Ti₂PtCu [P4/mmm]
functional: r2SCAN
DOS within ~0.4 eV of EF: 1.079 states/eV per atom

Sc2Fe4SiGeC2 [Amm2]
functional: HSE06
formation enthalpy: 0.1 eV per atom

Ga₄BP₅(112̄0) [R3m], 3.7 Å film
functional: LDA
conduction band minimum below the vacuum level: 4.0 eV

wurtzite InN, Ta-on-In substitution (Ta_In), 1 in 18
functional: r2SCAN
unit-cell parameter a: 3.549 Å
unit cell dimension c: 5.752 Å
⟨d⟩ from the doped site to its 4 NNs: 1.966 Å
relative change in volume per atom: 0.612 %

NbMnPt14 [P4/mmm]
functional: PBEsol
DOS within ~0.4 eV of EF: 1.024 states/eV per atom
spin polarisation of the electronic states near the Fermi level: 9.27 %
max. atomic spin moment ms: 3.698 μ_B

Fe₂CoPt [I4̄m2]
functional: PBEsol
bulk modulus B0: 214 GPa

ScSbTe3 [Pnma]
functional: PET-OMat-S (machine-learned potential)
polycrystalline shear modulus in the Voigt-Reuss-Hill approximation: 11.99 GPa
Young's modulus (Voigt–Reuss–Hill average): 30.06 GPa
Poisson's ratio from the Hill-averaged bulk and shear moduli: 0.254
aggregate compressional wave velocity VP: 2.592 km/s
speed of sound (shear waves, polycrystal): 1.488 km/s
Debye temperature ΘD from the average sound velocity: 152.3 K

SrTeO₄(001) [C2/c], 8.2 Å film
functional: HSE06
conduction band minimum below the vacuum level: 3.9 eV